| compound | symmetry | method | remark | ΔE_mix vs. Pmn21 AgCd2GaSe4 and Pmn21 NaCd2GaSe4 [meV per atom] |
|---|---|---|---|---|
| Ag1 Cd4 Ga2 Na1 Se8 | Pm, no. 6 | LAK | doubtful: it includes the strain energy of another functional's geometry | 0.392 |